With r2SCAN+rVV10, we obtain for ZrO2 in its polar orthorhombic Pca2₁ form with Ce replacing 12.5% of the cations, the dopants placed on neighbouring sites (stress: 0, cell: Zr28Ce4O64, polarization switching: homogeneous, path: via tetragonal) a mean travel of the anions relative to the cations of 0.524 Å and an effective charge of an anion over its travel of -1.95 e.
Calculations on Pca2_1 Hf0.5Zr0.5O2:Ge with 3.12% Ge on the cation sublattice and 1.56% uncompensated O vacancies on the O sublattice (0 GPa, one Zr16Hf15GeO63 quasirandom supercell, spatially uniform +P to −P switching, tetragonal pathway) with r2SCAN+rVV10 yield a mean travel of the anions relative to the cations of 0.513 Å and an effective charge of an anion over its travel of -2.00 e.